Calculated properties

We ran HSE on a complex of substitutional Zn on the In site and substitutional Zr on the In site in bixbyite indium oxide [Ia-3] (charge +1, spin 1/2, on the In site with 6 O at a mean 2.19 Å and the In site with 6 O at a mean 2.19 Å, about C1 symmetry, nucleus: Zr with 6 O at 2.06 to 2.19 Å, part of the defect, 6.17 Å from the atom with the most spin) (remark: the isotropic part lacks core polarization) and found that its axial ⁹¹Zr hyperfine coupling b (A∥ = a + 2b) is -0.07 MHz. We ran rev-vdW-DF2 on substitutional defect Zn_Se in an unsupported 2H-WSe2 sheet one monolayer thick (remark: such values missed their lab check) and found that its transition level above valence band (-1/-2) is 2.16 eV, its transition level below conduction band (-1/-2) is -0.56 eV and its transition level relative to the vacuum level (-1/-2) is -3.15 eV. When K_Ta in a-Ta50C25N25 (mean over sites) is calculated with PBEsol on r2SCAN geometries (remark: not checked against measurements; a learned potential made the glass), the substitution energy (against bulk K and bulk Ta) is 4.85 eV. We ran r2SCAN+rVV10 on a freestanding (-101)-oriented monoclinic HfO2 (P21/c) thin film with a thickness of 8 cation layers (with 5 H2O taken up on each face per 35 Å² cell) (remark: not checked against measurements; some molecules are loosely bound and turn easily; sensitive to the arrangement of H; the k-mesh can miss a band edge) and found that its electron affinity (from the bulk band edge, mean of both faces) is 1.40 eV. We ran dielectric-dependent r2SCAN hybrid on r2SCAN geometries on N on an interstitial site at the Shockley partial with a 90° angle between Burgers vector and dislocation line in carbon (C) [Fd-3m] (Burgers vector 1/6⟨112⟩, line along ⟨110⟩, glide plane (111), core structure: glide set, with the double-period reconstruction, one defect per 10.1 Å of line) (remark: the same calculation in r2SCAN missed its lab check in Si; the core shifts or is rebuilt, so it depends on the defects' spacing) and found that its binding energy to the dislocation (positive if they attract, Fermi level at mid-gap, charge +1 at the core and 0 in the bulk) is 5.60 eV. We ran r²SCAN on an ordered alloy with Bi on 1 of 16 Cu sites in Cu [Fm-3m] (neutral Cu15Bi cell of symmetry Im-3m, in tension along [110], other stresses relaxed) and found that its transverse strain (perpendicular to the load and to [001], at 1% tensile strain) is 0.1 %, its transverse strain (perpendicular to the load and to [001], at 2.5% tensile strain) is 0.4 %, its transverse strain (perpendicular to the load and to [001], at 5% tensile strain) is 0.8 %, its transverse strain (perpendicular to the load and to [001], at 6.2% tensile strain) is 1.1 %, its transverse strain (perpendicular to the load and to [001], at 6.9% tensile strain) is 1.3 % and its transverse strain (perpendicular to the load and to [001], at 7.5% tensile strain) is 1.5 %. When Al(CH3)3F on Al/Ru-terminated RuAl(110) is calculated with RPBE//rev-vdW-DF2 (remark: the same calculation in rev-vdW-DF2 missed its lab check; a bond is so stretched that an adsorbate may be little more than its pieces; some starts fell apart, so it may be short-lived), the formation energy (against Al(s), CH4(g), HF(g) and H2(g)) is 1.01 eV. When an In atom (bonded to 5 O and 1 H; to 6 O without the defect; 1.90 Å from the defect) at interstitial H (charge -1; as H on metal; nearest metals In at 1.8 Å, In at 1.9 Å, Zn at 3.0 Å, In at 3.2 Å and Ga at 3.2 Å) in a-InGaZnO (In:Ga:Zn = 3:2:1) is calculated with HSE06 on r2SCAN geometries (remark: such values missed their lab check, which had only other elements; a learned potential made the glass; usually not the lowest form at this charge; includes a lasting rearrangement of the glass), the quadrupole coupling C_Q of ¹¹⁵In is 213 MHz. When an extra oxygen atom in an interstitial position near the Al2O3/SiC(0001) boundary (4H polytype) (5.0 Å into the 4H-SiC from interface 2, the C face, (000-1), of 4H-SiC against Al2O3, bonded to 1 C + 2 Si at charge +2, bonded to 3 Si at charge -2) is calculated with TASK (remark: one site in one model; shallow levels aren't counted; involves a charge that breaks a bond of the interface's own), the stable charge with the Fermi level at the VBM of 4H-SiC is 0.00 e and the stable charge with the Fermi level at the CBM of 4H-SiC is -2 e. When the aqueous cleavage of the In-O bond of In(OH)2(H2O)-OIn(OH)2(H2O) (a cluster model of In2O3) by acetic acid (3 further explicit waters, etchant at 1 mol/L, a path on which the metal first binds the new group) is calculated with PBE0-D3(BJ)/SMD//B3LYP-D4 (remark: this method missed its lab check; includes the metal's uptake of water; the metal may hold too few waters; forms with a further bridge, which can be much lower, were left out), the Gibbs energy of the reactant complex relative to the separated reactants (25 °C) is -59.6 kJ/mol, the Gibbs energy of the first intermediate relative to the separated reactants (with the bond whole and a new group other than water on the metal, 25 °C) is -77.7 kJ/mol, the Gibbs energy of the second transition state relative to the separated reactants (In-O forms, 25 °C) is -48.5 kJ/mol, the Gibbs energy of the second intermediate relative to the separated reactants (with the bond whole and a new group other than water on the metal, 25 °C) is -80.0 kJ/mol and the Gibbs energy of the third transition state relative to the separated reactants (In-O breaks, 25 °C) is -44.1 kJ/mol. We ran r²SCAN on Hf on Si's site next to a vacancy of Si in α-quartz SiO2 [P3221] (in its lowest form at each charge) (remark: depends on the cell's size; not checked against measurements) and found that its relaxation volume (charge 0) is 3.4 Å³, its slope of the formation energy with tensile biaxial strain in the (001) plane (charge 0) is -62 meV/%, its slope of the formation energy with tensile strain under uniaxial stress along [100] (charge 0, minimum over orientations) is -52 meV/% and its slope of the formation energy with tensile strain under uniaxial stress along [100] (charge 0, maximum over orientations) is -7 meV/%. When a complex of substitutional Al on the Y site and substitutional Zr on the Y site in cubic yttrium oxide (charge 0, spin 1/2, on the Y site with 6 O at a mean 2.28 Å and the Y site with 6 O at a mean 2.28 Å, about C1 symmetry, nucleus: Y with 6 O at 2.22 to 2.46 Å, 3.79 Å from the atom with the most spin) is calculated with DD-PBE0 on HSE06 geometries (remark: hardly checked against measurements for such a metal; the orbital term is left out, and may be large; the isotropic part lacks core polarization), the isotropic ⁸⁹Y hyperfine coupling a is -44.7 MHz and the axial ⁸⁹Y hyperfine coupling b (A∥ = a + 2b) is -4.32 MHz. We ran GGA-PBEsol on substitutional S on the Ag site at the 1/2⟨110⟩ edge dislocation in silver (Ag) [Fm-3m] (Burgers vector 1/2⟨110⟩, line along ⟨112⟩, glide plane (111), one defect per 9.9 Å of line) (remark: the same calculation in r2SCAN missed its lab check) and found that its binding energy to the dislocation (positive if they attract) is 0.21 eV. We ran ωB97M-V//ωB97X-D3(BJ) on the gas-phase dissociative ionization e⁻ + Mg(OH)(hfac) → Mg(hfac) + OH⁺ + 2 e⁻ (hfac: hexafluoroacetylacetonato) (remark: not checked against measurements) and found that its thermochemical threshold energy at 0 K is 17.86 eV. When a Zn atom (bonded to 4 O at 1.99 to 2.01 Å) in amorphous indium-zinc oxide (1:1 In:Zn) (defect-free, quenched sample 7) is calculated with HSE06 on r2SCAN geometries (remark: such values missed their lab check; a learned potential made the glass), the quadrupole coupling C_Q of ⁶⁷Zn is 10.6 MHz. We ran HSE06 ΔSCF on r2SCAN geometries on Be on In's site next to P on In's site in zinc-blende InP [F-43m] (charge -1, atom: P with 4 P at 2.29 to 2.85 Å, part of the defect) (remark: such values missed their lab check, which had only other elements; one k-point can split like atoms by about 0.3 eV) and found that its core-level P 2p binding-energy shift (relative to the perfect crystal) is 1.36 eV.